Simulation summary

We ran r²SCAN on ordered Sn₀.₁Si₂.₉N₄ in Pm, #6 and found that its heat of formation is -1.22 eV/atom.
When Y2TiO5 in Cmc21 is calculated with r²SCAN, the net spin moment is 0.00 μB per atom.
We ran r²SCAN on the (112) surface plane of Tl₂₄MgZn₇Cl₄₀ in I4̄m2, #119 (remark: perhaps lowered by a distortion) and found that its surface energy σ is 0.25 J m-2.
When the (112) surface of Ge2BP in I-42d is calculated with r²SCAN, the surface energy σ is 1.31 J m-2.
When boron at an interstitial site (Bᵢ) in Ta₄AlC₃ MAX phase is calculated with r²SCAN, the net spin moment change of the simulation cell after inserting one boron atom is 0.00 Bohr magnetons.
When Mg₃Al₄Ir(HPO₄)₄(PO₄)₄·8H₂O in P1, #1 is calculated with r²SCAN (remark: the magnetic order is undecided), the maximum magnetic moment on an individual atom is 0.57 Bohr magnetons, the magnetisation μ0M is 0.02 T and the energy of the lowest non-ferromagnetic order relative to the ferromagnetic state is 0.0 meV per magnetic atom.
When HfZrO in Pmn2₁, #31 is calculated with r²SCAN, the density is 10.16 g/cm^3, the E_compound − E_competing phases is 36 meV/atom, the cohesive energy per atom is 6.89 eV/atom and the density of states at the Fermi level is 0.29 per eV per atom.
We ran the study of a defect (r²SCAN, against HSE06's band edges) on Y on Ti's site in BaTi5O11 in P21/c and found that its defect formation energy at mid-gap under the most favorable growth conditions is 1.62 eV.
We ran GGA-PBEsol on ScZr₂Sb in P4₂/mmc, #131 and found that its heat of formation is -0.49 eV/atom.
When NdNiGa₄ in Cmcm, #63 is calculated with r²SCAN (remark: 4f moments left out), the net spin moment is 0.00 μB per atom.
We ran r²SCAN, with faces that a learned potential relaxed and DFT didn't on Ti₃Al₇ in I4₁/amd, #141 and found that its formation energy of a 5 nm nanoparticle from MLIP-relaxed slabs (no DFT relaxation) is -0.245 eV/atom.
When Mg₂V₂O₇ in P1̄, #2 is calculated with r²SCAN, the depth of the in-gap state of the self-trapped hole is 1.90 eV and the self-trapping energy for holes is 0.734 eV.
We ran r²SCAN on TbNb₂Al₄ in I4/mmm, #139 and found that its bulk modulus K is 120 GPa.
When Ba3V2O8 in R-3m is calculated with r²SCAN, the heat of formation is -3.16 eV/atom.
When a neutral missing iridium atom (v_Ir) in Ir₃Al₅ in C2/c, #15 (Ir-rich chemical potentials) is calculated with r²SCAN, the defect formation energy is 1.60 eV.
When Ta₃MoCo₂ in Fmm2, #42 is calculated with r²SCAN, the lowest E_f (antisite pair) is -0.03 eV.
When La₂AgCuW₄O₁₆ in P1, #1 is calculated with HSE, the theoretical direct band gap is 3.07 eV, the theoretical Eg (with SOC) is 2.93 eV, the density is 7.23 g/cm^3 and the E_compound − E_competing phases is 20 meV/atom.
We ran r²SCAN+rVV10 on the (310) surface plane of ScTeSe₄ in C2/m, #12 and found that its work function is 5.17 eV.
We ran r²SCAN on GdSbO4 in C2/c and found that its average volume per atom is 12.8 Å³/atom.
We ran r²SCAN on the (001) surface plane of Ba(BrO₃)₂ in C2/c, #15 (remark: about 0.9 eV less on a face of like energy) and found that its E_vac − E_CBM (semilocal DFT) is 2.78 eV and its ionization potential (semilocal DFT) is 7.83 eV.
When Si₂Te in Pmmn, #59 is calculated with r²SCAN, the heat of formation is 0.07 eV/atom.
We ran r²SCAN on TaV2C in C2221 and found that its mean surface energy of the equilibrium morphology is 3.14 J m-2, its Wulff area fraction of the main facet family is 31 %, its particle flatness (Wulff model) is 1.02, its elongation of the equilibrium crystal habit is 1.02, its particle sphericity from the Wulff construction is 0.97 and its formation energy ΔEf for a 5 nm crystallite is -0.096 eV/atom.
When gallium at an interstitial site (Gaᵢ) in TaNbC in P3m1, #156 is calculated with r²SCAN, the Ga–host binding energy for a single guest atom is -3.96 eV, the partial atomic volume of a single added Ga atom is 18.4 Å³ and the net spin moment change of the simulation cell after inserting one gallium atom is 0.00 Bohr magnetons.
When the (100) surface of Ti3Cu4Al2 in Cmcm is calculated with r²SCAN, the surface energy σ is 2.07 J m-2.
We ran r²SCAN+rVV10 on the (0001) surface plane of Hf₃O in R3̄c, #167 and found that its surface energy σ is 2.28 J m-2.
When Mg₃Co₃(AsO₄)₄ in P1̄, #2 is calculated with r²SCAN+U, the average volume per atom is 11.2 Å³/atom.
When Sb₃Te₂S₂ in C2/m, #12 is calculated with r²SCAN+rVV10, the net spin moment is 0.00 μB per atom.
We ran r²SCAN on the (041) surface plane of Sc₂ZrCo in Cmcm, #63 (nonmagnetic calculation) and found that its work function is 3.22 eV.
When Ag₃V₄O₁₂ in P2/c, #13 is calculated with r²SCAN+U, the average volume per atom is 14.5 Å³/atom.
We ran r²SCAN+rVV10 on ZrIrIn in P6̄2m, #189 and found that its bulk modulus K is 166 GPa.
When the (112) surface plane of Sr₂MgCu₂ in Immm, #71 is calculated with r²SCAN+rVV10, the work function is 2.92 eV.
When the (011) surface plane of ordered Ga₀.₂₅Al₀.₇₅N in Pm, #6 is calculated with r²SCAN+rVV10, the surface energy σ is 2.49 J m-2.